When an ordered monolayer of the thiol C12H23F3S (R-SH → RS* + ½ H2, R = 12,12,12-trifluorododecyl) on pristine (111) facet of Pt (Γ = 4.28 molecules nm⁻², 2/cell) is calculated with optB88-vdW on rev-vdW-DF2 geometries (remark: not checked against measurements; noisy by about 0.05 eV), the work function Φ of the uncoated substrate is 6.00 eV.
We ran optB88-vdW on rev-vdW-DF2 geometries on an ordered monolayer of the thiol C8H18S (R-SH → RS* + ½ H2, R = octyl) on clean β-Mo2N(001) (Γ = 3.69 molecules nm⁻², 2/cell) (remark: not checked against measurements; r2SCAN+rVV10's magnetism here may be an artefact; noisy by about 0.05 eV) and found that its work function Φ of the uncoated substrate is 4.15 eV.
We ran rev-vdW-DF2 on an ordered monolayer of the carboxylic acid C7H5F9O2 (R-COOH → RCOO* + ½ H2, R = 1H,1H,2H,2H-perfluorohexyl) on pristine (111) facet of Ir (Γ = 2.62 molecules nm⁻², 1/cell) (remark: not checked against measurements) and found that its work function Φ of the uncoated substrate is 5.79 eV.
We ran BEEF-vdW on rev-vdW-DF2 geometries on an ordered monolayer of the phosphonic acid C4H11O3P (R-PO(OH)2 → RPO3H* + ½ H2, R = butyl) on pristine (111) facet of Al (Γ = 4.84 molecules nm⁻², 1/cell) (remark: not checked against measurements) and found that its work function Φ of the uncoated substrate is 4.32 eV.
We ran optB88-vdW on rev-vdW-DF2 geometries on an ordered monolayer of the carboxylic acid C5H10O2 (R-COOH → RCOO* + ½ H2, R = butyl) on pristine (111) facet of Pd (Γ = 5.09 molecules nm⁻², 1/cell) (remark: not checked against measurements; r2SCAN+rVV10's magnetism here may be an artefact; noisy by about 0.05 eV) and found that its work function Φ of the uncoated substrate is 5.59 eV.
We ran rev-vdW-DF2 on an ordered monolayer of the carboxylic acid C12H22O2 (R-COOH → RCOO* + ½ H2, R = undec-10-enyl) on pristine (110) facet of Ta (Γ = 5.21 molecules nm⁻², 2/cell) (remark: not checked against measurements) and found that its work function Φ of the uncoated substrate is 5.02 eV.
We ran rev-vdW-DF2 on an ordered monolayer of the thiol C10H5F17S (R-SH → RS* + ½ H2, R = 1H,1H,2H,2H-perfluorodecyl) on clean Ta-terminated θ-TaN(0001) (Γ = 3.36 molecules nm⁻², 1/cell) (remark: not checked against measurements) and found that its work function Φ of the uncoated substrate is 5.26 eV.
When an ordered monolayer of the carboxylic acid C12H25NO2 (R-COOH → RCOO* + ½ H2, R = 11-aminoundecyl) on pristine (110) facet of Mo (Γ = 3.58 molecules nm⁻², 1/cell) is calculated with rev-vdW-DF2 (remark: not checked against measurements), the work function Φ of the uncoated substrate is 4.86 eV.
When an ordered monolayer of the carboxylic acid C5H10O2 (R-COOH → RCOO* + ½ H2, R = butyl) on bare WC(0001), ending in W (Γ = 4.55 molecules nm⁻², 1/cell) is calculated with optB88-vdW on rev-vdW-DF2 geometries (remark: not checked against measurements; noisy by about 0.05 eV), the work function Φ of the uncoated substrate is 5.07 eV.
We ran rev-vdW-DF2 on an ordered monolayer of the thiol C6H6S (R-SH → RS* + ½ H2, R = phenyl) on pristine (110) facet of Cu (Γ = 3.19 molecules nm⁻², 2/cell) (remark: not checked against measurements) and found that its work function Φ of the uncoated substrate is 4.72 eV.
When an ordered monolayer of the sulfonic acid C8H18O3S (R-SO3H → RSO3* + ½ H2, R = octyl) on pristine (111) facet of Ag (Γ = 3.47 molecules nm⁻², 1/cell) is calculated with optB88-vdW on rev-vdW-DF2 geometries (remark: not checked against measurements; noisy by about 0.05 eV), the work function Φ of the uncoated substrate is 4.82 eV.
When an ordered monolayer of the amine C6H7N (R-NH2 → RNH2*, R = phenyl) on bare Re(0001) (3.81 molecules per nm², 2 per cell) is calculated with BEEF-vdW on rev-vdW-DF2 geometries (remark: not checked against measurements), the work function Φ of the uncoated substrate is 5.23 eV.
We ran optB88-vdW on rev-vdW-DF2 geometries on an ordered monolayer of the alcohol C8H18O (R-OH → RO* + ½ H2, R = octyl) on pristine (110) face of RuAl (Γ = 3.99 molecules nm⁻², 1/cell) (remark: not checked against measurements; r2SCAN+rVV10's magnetism here may be an artefact; noisy by about 0.05 eV) and found that its work function Φ of the uncoated substrate is 4.91 eV.
When an ordered monolayer of the phosphonic acid C10H6F17O3P (R-PO(OH)2 → RPO3* + H2, R = 1H,1H,2H,2H-perfluorodecyl) on bare NiAl(110) (2.47 molecules per nm², 2 per cell) is calculated with optB88-vdW on rev-vdW-DF2 geometries (remark: not checked against measurements; noisy by about 0.05 eV), the work function Φ of the uncoated substrate is 4.88 eV.
We ran rev-vdW-DF2 on an ordered monolayer of the carboxylic acid C13H23F3O2 (R-COOH → RCOO* + ½ H2, R = 12,12,12-trifluorododecyl) on pristine (110) facet of W (Γ = 3.54 molecules nm⁻², 1/cell) (remark: not checked against measurements) and found that its work function Φ of the uncoated substrate is 5.07 eV.
When an ordered monolayer of the amine C18H39N (R-NH2 → RNH2*, R = octadecyl) on pristine (0001) facet of Ti (Γ = 5.39 molecules nm⁻², 2/cell) is calculated with optB88-vdW on rev-vdW-DF2 geometries (remark: not checked against measurements; r2SCAN+rVV10's magnetism here may be an artefact; noisy by about 0.05 eV), the work function Φ of the uncoated substrate is 4.58 eV.
When an ordered monolayer of the alkyne C8H6 (R-C≡CH → RCC* + ½ H2, R = phenyl) on pristine (111) facet of Rh (Γ = 3.22 molecules nm⁻², 1/cell) is calculated with optB88-vdW on rev-vdW-DF2 geometries (remark: not checked against measurements; noisy by about 0.05 eV), the work function Φ of the uncoated substrate is 5.47 eV.
We ran r2SCAN+rVV10 on rev-vdW-DF2 geometries on an ordered monolayer of the phosphonic acid C4H11O3P (R-PO(OH)2 → RPO3H* + ½ H2, R = butyl) on bare tetragonal W2N(001), of the β-Mo2N type (Γ = 3.64 molecules nm⁻², 2/cell) (remark: not checked against measurements) and found that its work function Φ of the uncoated substrate is 3.92 eV.
We ran optB88-vdW on rev-vdW-DF2 geometries on an ordered monolayer of the alcohol C8H18O (R-OH → RO* + H*, R = octyl, H* on a surface anion) on bare RuO2(110) (3.4 molecules per nm², 2 per cell) (remark: not checked against measurements; r2SCAN+rVV10's magnetism here may be an artefact; noisy by about 0.05 eV) and found that its work function Φ of the uncoated substrate is 5.76 eV.
We ran optB88-vdW on rev-vdW-DF2 geometries on an ordered monolayer of the amine C4H11N (R-NH2 → RNH2*, R = butyl) on pristine (111) facet of Au (Γ = 4.58 molecules nm⁻², 1/cell) (remark: not checked against measurements; noisy by about 0.05 eV; without the herringbone reconstruction) and found that its work function Φ of the uncoated substrate is 5.46 eV.
When an ordered monolayer of the amine C6H7N (R-NH2 → RNH2*, R = phenyl) on pristine (10-10) facet of Ru (Γ = 3.49 molecules nm⁻², 2/cell) is calculated with rev-vdW-DF2 (remark: not checked against measurements), the work function Φ of the uncoated substrate is 5.04 eV.
We ran optB88-vdW on rev-vdW-DF2 geometries on an ordered monolayer of the phosphonic acid C10H6F17O3P (R-PO(OH)2 → RPO3H* + ½ H2, R = 1H,1H,2H,2H-perfluorodecyl) on pristine (0001) facet of Co (Γ = 3.17 molecules nm⁻², 1/cell) (remark: not checked against measurements; noisy by about 0.05 eV) and found that its work function Φ of the uncoated substrate is 5.24 eV.
When an ordered monolayer of the carboxylic acid C7H6O2 (R-COOH → RCOO* + ½ H2, R = phenyl) on pristine (100) face of ZrN (Γ = 3.82 molecules nm⁻², 2/cell) is calculated with optB88-vdW on rev-vdW-DF2 geometries (remark: not checked against measurements; noisy by about 0.05 eV), the work function Φ of the uncoated substrate is 2.70 eV.
We ran optB88-vdW on rev-vdW-DF2 geometries on an ordered monolayer of the alcohol C10H5F17O (R-OH → RO* + ½ H2, R = 1H,1H,2H,2H-perfluorodecyl) on pristine (111) facet of Ni (Γ = 2.4 molecules nm⁻², 1/cell) (remark: not checked against measurements; noisy by about 0.05 eV) and found that its work function Φ of the uncoated substrate is 5.39 eV.